[r2SCAN] SiC (silicon carbide) (F4̄3m), C vacancy in the core of a perfect screw dislocation, Burgers vector 1/2⟨110⟩, line along ⟨110⟩, core structure: glide set, reconstructed with a double period, one defect per 12.3 Å of line: distance of its best site from the core's centre (charge +2) = 0.6 Å, excess Voronoi volume of its best site in the clean core (charge +2) = -5.6 %